DFT results

DFT-HSE06 gives the Sb–vacancy pair (E center) (Sb_Ge–V_Ge) in diamond-cubic germanium (at the measured lattice, charge -1, spin 1, about C3v symmetry, nucleus: Sb with 3 Ge at 2.66 Å, part of the defect, 3.36 Å from the atom with the most spin) (remark: the ground state is unsure; probably depends on the cell's size; the isotropic part lacks core polarization) an isotropic part of the ¹²¹Sb hyperfine tensor of -31.0 MHz and a b(¹²¹Sb) (hyperfine convention A∥ = a + 2b) of 1.80 MHz.